compound	symmetry	functional	remark	result	measured
Cd3Mg3S5Te	P3m1	DFT (PBEsol)	-	volumetric mass density 3.858 g/cc; average nearest-neighbor distance 2.499 Å; a 4.144 Å; c-axis lattice parameter 20.20 Å; average nearest-neighbor distance at the 4-coordinate Mg site 2.479 Å	-
Hg3S2Se	P3m1	DFT (PBE)	-	volumetric mass density 7.330 g/cc; average nearest-neighbor distance 2.619 Å; a 4.297 Å; c-axis lattice parameter 21.10 Å; average nearest-neighbor distance at the 4-coordinate Hg site 2.635 Å	-
InGaAlAs3	Cm	DFT (r2SCAN)	-	volumetric mass density 4.918 g/cc; average nearest-neighbor distance 2.481 Å; a 13.63 Å; unit-cell edge length b 4.105 Å; c-axis lattice parameter 5.823 Å; conventional unit-cell parameter β 115.3 °	-
InGaN2	I-42d	DFT (PBE)	-	volumetric mass density 6.417 g/cc; average nearest-neighbor distance 2.030 Å; a 4.818 Å; c-axis lattice parameter 9.477 Å; smallest separation between any gallium atom and another atom 1.980 Å	-
GeTe2O6	P21/c	DFT (r2SCAN)	-	volumetric mass density 5.123 g/cc; average nearest-neighbor distance 1.884 Å; a 5.246 Å; unit-cell edge length b 7.112 Å; c-axis lattice parameter 8.934 Å; conventional unit-cell parameter β 124.5 °	-
PbAl2ZrO6	R32	DFT (r2SCAN)	-	volumetric mass density 7.122 g/cc; average nearest-neighbor distance 1.972 Å; a 5.296 Å; c-axis lattice parameter 12.91 Å; average nearest-neighbor distance at the 12-coordinate Pb site 2.675 Å	-
Ga2AlSb2As	P3m1	DFT (PBEsol)	-	volumetric mass density 5.032 g/cc; average nearest-neighbor distance 2.551 Å; a 4.224 Å; c-axis lattice parameter 10.36 Å; average nearest-neighbor distance at the 4-coordinate Sb site 2.621 Å	-
Cu3AuBr4	I4/mmm	DFT (PBE)	-	volumetric mass density 6.912 g/cc; average nearest-neighbor distance 2.669 Å; a 5.452 Å; c-axis lattice parameter 11.43 Å; average nearest-neighbor distance at the 6-coordinate Cu site 2.744 Å	-
Li2AgP	Cmcm	DFT (PBE)	-	volumetric mass density 3.761 g/cc; average nearest-neighbor distance 2.512 Å; a 7.531 Å; unit-cell edge length b 6.513 Å; c-axis lattice parameter 5.498 Å; average nearest-neighbor distance at the 10-coordinate P site 2.763 Å	-
SrNiSi2O6	C2/c	DFT (PBE)	-	volumetric mass density 4.194 g/cc; average nearest-neighbor distance 1.761 Å; a 9.946 Å; unit-cell edge length b 9.275 Å; c-axis lattice parameter 5.309 Å; conventional unit-cell parameter β 105.2 °	-
WRuO4	P-421m	DFT (PBE)	-	volumetric mass density 8.722 g/cc; average nearest-neighbor distance 1.951 Å; a 4.804 Å; c-axis lattice parameter 5.755 Å; average nearest-neighbor distance at the 6-coordinate Ru site 2.030 Å	-
Sc3InB2N6	C2	DFT (r2SCAN)	-	volumetric mass density 3.901 g/cc; average nearest-neighbor distance 1.737 Å; a 5.461 Å; unit-cell edge length b 11.38 Å; c-axis lattice parameter 5.009 Å; conventional unit-cell parameter β 103.6 °	-
MgCu2-type ZrV2	-	DFT (PBE)	-	volumetric mass density 6.439 g/cc; average nearest-neighbor distance 2.751 Å; a 7.358 Å; average nearest-neighbor distance at the 6-coordinate V site 2.602 Å	density 6.4 g/cm³, a = 7.439 Å (C15)
cubic lead titanate	-	DFT (PBEsol)	doubtful	volumetric mass density 8.373 g/cc	PbTiO3 (P4mm): density 7.9 g/cm³ (single crystal)
Sn	Pm-3m	DFT (PBEsol)	-	volumetric mass density 7.111 g/cc; average nearest-neighbor distance 3.026 Å; a 3.026 Å; average nearest-neighbor distance at the 6-coordinate Sn site 3.026 Å	Sn (white (β), I41/amd): density 7.28 g/cm³ (298 K)
LuAP (LuAlO3)	I4/mcm	DFT (PBE)	-	volumetric mass density 8.329 g/cc; average nearest-neighbor distance 1.955 Å; a 5.200 Å; c-axis lattice parameter 7.371 Å; average nearest-neighbor distance at the 8-coordinate Lu site 2.440 Å	LuAlO3 (perovskite, Pnma): density 8.34 g/cm³ (single crystal)